Calculated properties

Si at the Σ7 [0001] symmetric tilt grain boundary with (21-30) boundary plane in hcp Ru, substitutional at Ru site, 3.28 solute atoms/nm²
functional: r2SCAN
remark: the solute changed the boundary's structure
nearest-neighbour Si–Ru spacing (minimum): 2.33 Å
Bader-analysis charge state of the silicon solute (negative = electrons gained): 0.66 e
expansion normal to the boundary relative to the clean boundary: -0.17 Å

Si_Al defect at the Σ9 (221)[1-10] symmetric tilt GB in CsCl-type RuAl, segregant areal density 1.25 nm^-2
functional: r2SCAN
nearest-neighbour Si–Ru spacing (minimum): 2.27 Å
nearest-neighbour Si–Al spacing (minimum): 2.75 Å
Bader-analysis charge state of the silicon solute (negative = electrons gained): 0.69 e
expansion normal to the boundary relative to the clean boundary: -0.01 Å